Within RPBE//r²SCAN+rVV10, the etch reaction MgO(s) + 2 Hacac(g) → Mg(acac)2(g) + H2O(g) of bulk MgO (Fm-3m) (remark: only r2SCAN+rVV10 has a lab check's verdict) is found to have a ΔE_overall per atom removed of -0.28 eV.
Within rev-vdW-DF2//r²SCAN+rVV10, the reaction Al* + 3 F* + 2 SiCl4(g) → Al vacancy + AlFCl2(g) + 2 SiFCl3(g) at a top Al atom (originally bonded to 3 O and 3 F) on fluorinated α-Al2O3(0001), with 15.3 F per nm² (1.37 nm² cell) (remark: r2SCAN+rVV10 missed its lab check on which materials etch) is found to have a ΔE_overall per atom removed of 3.53 eV.